Computed values

Within r2SCAN, sodium ytterbium sulfide (NaYbS2) in R-3m is found to have an enthalpy of formation of -1.92 eV atom⁻¹.
Measurements on NaFeO2 (Pna21) find a formation enthalpy of -698.3 kJ/mol (orthorhombic, 298 K). Within MS2, NaFeO2 in Pna21 is found to have an enthalpy of formation of -1.57 eV atom⁻¹.
Experimentally, CuSiO3·H2O (R-3) has a formation enthalpy of -324.8 kcal/mol for CuSiO3(H2O) (dioptase). dioptase (CuSiO3·H2O) was studied in revTPSS, where its enthalpy of formation equals -1.47 eV atom⁻¹.
Experimentally, TlBr (Pm-3m) has a formation enthalpy of -173.2 kJ/mol (298.15 K). CsCl-type thallous bromide in Pm-3m was studied in PBE+D3 (remark: D3 may have made this false), where its enthalpy of formation equals -0.85 eV atom⁻¹.